Calculated properties

bare TiN(100), inhibitor layer of butylphosphonic acid (bound by BuPO3H2 → PC4H10O3* + ½ H2), 1.78 nm² cell by RPBE//r2SCAN+rVV10 (remark: r2SCAN+rVV10 missed its lab check on layers' densities and losses; its electronic state is in doubt) → reaction energy per molecule for raising the grafting density from 3.9 to 4.5 nm⁻² -0.33 eV, reaction energy per molecule for raising the grafting density from 4.5 to 5 nm⁻² 0.56 eV, reaction energy per molecule for raising the grafting density from 5 to 5.6 nm⁻² 0.44 eV, reaction energy per molecule for raising the grafting density from 5.6 to 6.2 nm⁻² 10.88 eV
Au₂TiAl (Fm3̄m) by r2SCAN + SOC (remark: not checked against measurements; the lattice has imaginary phonons at 295 K in one or more functionals) → Fermi surface area (both spin channels included) 22.5 Å⁻², ⟨vF⟩ 5.80 ×10⁵ m/s, electronic density of states at the Fermi energy, N(EF) 0.417 states/(eV atom)
reaction Rh(acac)(CO)2(g) + AlI3(g) + 1/2 H2(g) → RhAl(s) + CH3CCC(CH3)O(g) + 2 CO(g) + 3/2 I2(g) + H2O(g), acac: acetylacetonate by optB88-vdW//rev-vdW-DF2 (remark: this method missed its lab check, putting depositions too far uphill) → reaction energy (electronic) 3.99 eV, Gibbs reaction energy at 200 °C, all gases at 1 bar each 1.65 eV, Gibbs reaction energy at 300 °C, all gases at 1 bar each 1.19 eV, Gibbs reaction energy at 400 °C, all gases at 1 bar each 0.73 eV
CH₂ adsorbed on F-precovered Ir(111) with 13.6 F atoms per nm², simulation cell of 1.03 nm² in the surface plane by optB88-vdW//rev-vdW-DF2 (remark: the same calculation in rev-vdW-DF2 missed its lab check on clean surfaces) → formation energy relative to CH₄(g) and H₂(g) 0.55 eV
gaseous BBr3(SMe2), name: tribromo(dimethyl sulfide)boron by ωB97X-D3(BJ) → center–ligand internuclear distance R(B–Br) 1.982 Å, B–S distance 1.957 Å, angle subtended at B by two Br atoms 113 deg, θ_min(Br–B–S) 103 deg, θ_max(Br–B–S) 110 deg
amorphous SiO₂ surface with an OH density of 4.1 nm⁻², reaction O-H* + Hf(NEtMe)4 → O-Hf(NEtMe)3* + HNEtMe (Hf(NEtMe)4 = tetrakis(ethylmethylamido)hafnium) at a full inhibitor layer of (dimethylamino)trimethylsilane (bound by SiMe3(NMe2) + H* → SiC3H9* + C2H7N; 2.8 per nm²), less one molecule per cell,, lateral cell area: 1.45 nm² by r2SCAN+rVV10 (remark: not checked against measurements; from a constrained structure, not a true saddle; one patch of a glass that a learned potential made; the slab has a lower form) → transition-state level, with the zero of energy at the separated reactants -0.53 eV, ETS − EIS, with the adsorbed state as initial state (IS) 0.28 eV
Mg and W co-doped wurtzite AlN (25% and 8.33% of cation sites, respectively), cell and ions relaxed to zero stress, single Al₃₂Mg₁₂W₄N₄₈ SQS cell by DFT-PBEsol (remark: the same calculation in r2SCAN+rVV10 missed its lab check; the gap is narrow, which makes responses unsure) → electromechanical coupling factor kt² 13.0 %
a free-standing (001) film of 2 cation layers cut from non-polar orthorhombic (Pbcn) ZrO2, indexed on a 5.0 × 5.6 × 5.2 Å cell, bare by r2SCAN+rVV10 (remark: this method missed its lab check; the Pbcn crystal isn't quite a minimum; the film left that phase as it relaxed, and what it became depends on the search) → cation interlayer relaxation Δd_1,2 vs. bulk (counted from the surface inward, top and bottom averaged) 6.8 %